First-principles data

scandium hafnium nitride (Sc5HfN6) [C2/m] was studied in r²SCAN, where its equilibrium crystal shape (ECS) elongation equals 1, its flatness of the Wulff construction equals 1, its ⟨γ⟩_Wulff equals 1.46 J/m^2, its 5 nm particle formation energy equals -2.042 eV/atom and its sphericity Ψ of the equilibrium particle shape equals 0.81.
Within r²SCAN, the Sc-Mg-Zr compound Sc2Mg2Zr [I4/mmm] is found to have an equilibrium crystal shape (ECS) elongation of 1, a flatness of the Wulff construction of 1.4, a proportion of the equilibrium particle surface occupied by the dominant facet type of 32.5 %, a ⟨γ⟩_Wulff of 1.10 J/m^2, a 5 nm particle formation energy of 0.169 eV/atom and a sphericity Ψ of the equilibrium particle shape of 0.91.
ZnWO4 [P2/c] was studied in r²SCAN, where its equilibrium crystal shape (ECS) elongation equals 1.07, its flatness of the Wulff construction equals 1.72, its proportion of the equilibrium particle surface occupied by the dominant facet type equals 28 %, its ⟨γ⟩_Wulff equals 0.693 J/m^2, its 5 nm particle formation energy equals -2.077 eV/atom and its sphericity Ψ of the equilibrium particle shape equals 0.89.
Within r²SCAN, lanthanum cobalt bromide (La4CoBr5) [C2/m] is found to have an equilibrium crystal shape (ECS) elongation of 2.56, a flatness of the Wulff construction of 1.35, a proportion of the equilibrium particle surface occupied by the dominant facet type of 43 %, a ⟨γ⟩_Wulff of 0.19 J/m^2, a 5 nm particle formation energy of -1.565 eV/atom and a sphericity Ψ of the equilibrium particle shape of 0.76.
strontium ruthenium oxide (Sr6Ru3O14) [P3] was studied in r²SCAN, where its equilibrium crystal shape (ECS) elongation equals 1.07, its flatness of the Wulff construction equals 1, its proportion of the equilibrium particle surface occupied by the dominant facet type equals 53 %, its ⟨γ⟩_Wulff equals 0.566 J/m^2, its 5 nm particle formation energy equals -2.098 eV/atom and its sphericity Ψ of the equilibrium particle shape equals 0.91.
Within r²SCAN, Cr3Si-type trimolybdenum silicide is found to have an equilibrium crystal shape (ECS) elongation of 1, a flatness of the Wulff construction of 1, a proportion of the equilibrium particle surface occupied by the dominant facet type of 45.7 %, a ⟨γ⟩_Wulff of 2.81 J/m^2, a 5 nm particle formation energy of -0.016 eV/atom and a sphericity Ψ of the equilibrium particle shape of 0.98.
Within r²SCAN, Ba5(BO3)3F [Pnma] is found to have an equilibrium crystal shape (ECS) elongation of 1, a flatness of the Wulff construction of 1.172, a proportion of the equilibrium particle surface occupied by the dominant facet type of 32 %, a ⟨γ⟩_Wulff of 0.74 J/m^2, a 5 nm particle formation energy of -3.045 eV/atom and a sphericity Ψ of the equilibrium particle shape of 0.95.
HfTi3Sb2 [I4mm] was studied in r²SCAN, where its equilibrium crystal shape (ECS) elongation equals 1, its flatness of the Wulff construction equals 1.138, its ⟨γ⟩_Wulff equals 1.37 J/m^2, its 5 nm particle formation energy equals -0.331 eV/atom and its sphericity Ψ of the equilibrium particle shape equals 0.92.
Within r²SCAN+rVV10, Sc3SbTe2 [Immm] is found to have an equilibrium crystal shape (ECS) elongation of 1, a flatness of the Wulff construction of 1.016, a ⟨γ⟩_Wulff of 0.60 J/m^2, a 5 nm particle formation energy of -1.130 eV/atom and a sphericity Ψ of the equilibrium particle shape of 0.82.
rubidium gallium oxide (RbGaO2) [Pbca] was studied in r²SCAN, where its equilibrium crystal shape (ECS) elongation equals 1.05, its flatness of the Wulff construction equals 1.09, its proportion of the equilibrium particle surface occupied by the dominant facet type equals 44 %, its ⟨γ⟩_Wulff equals 0.895 J/m^2, its 5 nm particle formation energy equals -1.893 eV/atom and its sphericity Ψ of the equilibrium particle shape equals 0.90.
Within r²SCAN+rVV10, strontium zirconium selenide (SrZr4Se8) [R-3m] is found to have an equilibrium crystal shape (ECS) elongation of 1, a flatness of the Wulff construction of 1.34, a proportion of the equilibrium particle surface occupied by the dominant facet type of 38 %, a ⟨γ⟩_Wulff of 0.54 J/m^2, a 5 nm particle formation energy of -1.576 eV/atom and a sphericity Ψ of the equilibrium particle shape of 0.91.
rutile-type rhodium(IV) oxide was studied in r²SCAN, where its equilibrium crystal shape (ECS) elongation equals 1.1, its flatness of the Wulff construction equals 1, its proportion of the equilibrium particle surface occupied by the dominant facet type equals 45 %, its ⟨γ⟩_Wulff equals 1.64 J/m^2, its 5 nm particle formation energy equals -0.816 eV/atom and its sphericity Ψ of the equilibrium particle shape equals 0.92.
LiZr3Co8 [R3m] was studied in r²SCAN, where its equilibrium crystal shape (ECS) elongation equals 1, its flatness of the Wulff construction equals 1.04, its proportion of the equilibrium particle surface occupied by the dominant facet type equals 26 %, its ⟨γ⟩_Wulff equals 2.20 J/m^2, its 5 nm particle formation energy equals 0.073 eV/atom and its sphericity Ψ of the equilibrium particle shape equals 0.97.
tantalum gold nitride (Ta3Au2N) [P4_132] was studied in r²SCAN, where its equilibrium crystal shape (ECS) elongation equals 1, its flatness of the Wulff construction equals 1, its ⟨γ⟩_Wulff equals 2.19 J/m^2, its 5 nm particle formation energy equals -0.288 eV/atom and its sphericity Ψ of the equilibrium particle shape equals 0.98.
the Sr-Hg-Pb compound SrHgPb [P6_3mc] was studied in r²SCAN+rVV10, where its equilibrium crystal shape (ECS) elongation equals 1, its flatness of the Wulff construction equals 1.162, its ⟨γ⟩_Wulff equals 0.72 J/m^2, its 5 nm particle formation energy equals -0.429 eV/atom and its sphericity Ψ of the equilibrium particle shape equals 0.93.
Within r²SCAN+rVV10, bismuth zinc oxide (Bi2ZnO4) [C2/m] is found to have an equilibrium crystal shape (ECS) elongation of 1.04, a flatness of the Wulff construction of 1.532, a proportion of the equilibrium particle surface occupied by the dominant facet type of 39 %, a ⟨γ⟩_Wulff of 0.51 J/m^2, a 5 nm particle formation energy of -1.313 eV/atom and a sphericity Ψ of the equilibrium particle shape of 0.84.
titanium(II) selenide (TiSe) [P-6m2] was studied in r²SCAN (remark: with most of the surface rearranged), where its equilibrium crystal shape (ECS) elongation equals 1.45, its flatness of the Wulff construction equals 1, its proportion of the equilibrium particle surface occupied by the dominant facet type equals 69 %, its ⟨γ⟩_Wulff equals 1.138 J/m^2, its 5 nm particle formation energy equals -1.127 eV/atom and its sphericity Ψ of the equilibrium particle shape equals 0.95.
Within r²SCAN+rVV10, ZrAu2 [I4/mmm] is found to have an equilibrium crystal shape (ECS) elongation of 1.22, a flatness of the Wulff construction of 1, a proportion of the equilibrium particle surface occupied by the dominant facet type of 48 %, a ⟨γ⟩_Wulff of 1.72 J/m^2, a 5 nm particle formation energy of -0.380 eV/atom and a sphericity Ψ of the equilibrium particle shape of 0.92.
Within r²SCAN+rVV10, Pr4SbTe3 [I4/mmm] is found to have an equilibrium crystal shape (ECS) elongation of 1.05, a flatness of the Wulff construction of 1, a ⟨γ⟩_Wulff of 0.62 J/m^2, a 5 nm particle formation energy of -1.482 eV/atom and a sphericity Ψ of the equilibrium particle shape of 0.82.
Within r²SCAN, yttrium manganese boride (Y3MnB7) [Cmcm] is found to have an equilibrium crystal shape (ECS) elongation of 1.03, a flatness of the Wulff construction of 1.067, a proportion of the equilibrium particle surface occupied by the dominant facet type of 38 %, a ⟨γ⟩_Wulff of 2.01 J/m^2, a 5 nm particle formation energy of -0.446 eV/atom and a sphericity Ψ of the equilibrium particle shape of 0.95.
Within r²SCAN, scandium zirconium nitride (Sc5Zr3N8) [R-3m] is found to have an equilibrium crystal shape (ECS) elongation of 1, a flatness of the Wulff construction of 1, a proportion of the equilibrium particle surface occupied by the dominant facet type of 100 %, a ⟨γ⟩_Wulff of 1.51 J/m^2 and a 5 nm particle formation energy of -1.970 eV/atom.
Within r²SCAN+rVV10, La8P4S3 [C2/m] is found to have an equilibrium crystal shape (ECS) elongation of 1.01, a flatness of the Wulff construction of 1.002, a ⟨γ⟩_Wulff of 0.82 J/m^2, a 5 nm particle formation energy of -1.764 eV/atom and a sphericity Ψ of the equilibrium particle shape of 0.81.
zircon (ZrSiO4) was studied in r²SCAN, where its equilibrium crystal shape (ECS) elongation equals 1.44, its flatness of the Wulff construction equals 1, its proportion of the equilibrium particle surface occupied by the dominant facet type equals 54 %, its ⟨γ⟩_Wulff equals 1.31 J/m^2, its 5 nm particle formation energy equals -3.301 eV/atom and its sphericity Ψ of the equilibrium particle shape equals 0.89.
scandium osmium boride (Sc2Os5B4) [Pbam] was studied in r²SCAN, where its equilibrium crystal shape (ECS) elongation equals 1.04, its flatness of the Wulff construction equals 1.19, its proportion of the equilibrium particle surface occupied by the dominant facet type equals 37 %, its ⟨γ⟩_Wulff equals 2.463 J/m^2, its 5 nm particle formation energy equals -0.293 eV/atom and its sphericity Ψ of the equilibrium particle shape equals 0.93.
Within r²SCAN, the Fe-Co-Sn compound FeCo2Sn3 [Pmma] is found to have an equilibrium crystal shape (ECS) elongation of 1.02, a flatness of the Wulff construction of 1.12, a ⟨γ⟩_Wulff of 1.06 J/m^2, a 5 nm particle formation energy of 0.215 eV/atom and a sphericity Ψ of the equilibrium particle shape of 0.94.
Within r²SCAN+rVV10, pirquitasite (AZTS) [I-4] is found to have an equilibrium crystal shape (ECS) elongation of 1.14, a flatness of the Wulff construction of 1, a ⟨γ⟩_Wulff of 0.57 J/m^2, a 5 nm particle formation energy of -0.379 eV/atom, a sphericity Ψ of the equilibrium particle shape of 0.91 and an area fraction of {001} facets in the Wulff shape of 0.0 %.
Within r²SCAN+rVV10, Hf5Sn4 [P63/mcm] is found to have an equilibrium crystal shape (ECS) elongation of 1, a flatness of the Wulff construction of 1.06, a proportion of the equilibrium particle surface occupied by the dominant facet type of 50 %, a ⟨γ⟩_Wulff of 1.656 J/m^2, a 5 nm particle formation energy of -0.207 eV/atom and a sphericity Ψ of the equilibrium particle shape of 0.96.
epsilon-iron monosilicide [P2_13] was studied in r²SCAN, where its equilibrium crystal shape (ECS) elongation equals 1, its flatness of the Wulff construction equals 1, its ⟨γ⟩_Wulff equals 2.142 J/m^2, its 5 nm particle formation energy equals -0.092 eV/atom and its sphericity Ψ of the equilibrium particle shape equals 0.97.
Within r²SCAN, MnP-type rhodium monoarsenide is found to have an equilibrium crystal shape (ECS) elongation of 1.11, a flatness of the Wulff construction of 1.09, a proportion of the equilibrium particle surface occupied by the dominant facet type of 37 %, a ⟨γ⟩_Wulff of 0.857 J/m^2, a 5 nm particle formation energy of -0.415 eV/atom and a sphericity Ψ of the equilibrium particle shape of 0.93.
Within r²SCAN+rVV10, D022 NbAl3 [I4/mmm] is found to have an equilibrium crystal shape (ECS) elongation of 1.07, a flatness of the Wulff construction of 1, a ⟨γ⟩_Wulff of 2.13 J/m^2, a 5 nm particle formation energy of -0.207 eV/atom and a sphericity Ψ of the equilibrium particle shape of 0.93.
Within r²SCAN+D4, thulium telluride (Tm2Te5) [Cmcm] is found to have an equilibrium crystal shape (ECS) elongation of 1.01, a flatness of the Wulff construction of 2.55, a proportion of the equilibrium particle surface occupied by the dominant facet type of 55 %, a ⟨γ⟩_Wulff of 0.28 J/m^2, a 5 nm particle formation energy of -1.047 eV/atom and a sphericity Ψ of the equilibrium particle shape of 0.79.
the Ni-In compound Ni3In [P6_3/mmc] was studied in r²SCAN+rVV10, where its equilibrium crystal shape (ECS) elongation equals 1.17, its flatness of the Wulff construction equals 1, its proportion of the equilibrium particle surface occupied by the dominant facet type equals 42 %, its ⟨γ⟩_Wulff equals 1.888 J/m^2, its 5 nm particle formation energy equals 0.117 eV/atom and its sphericity Ψ of the equilibrium particle shape equals 0.94.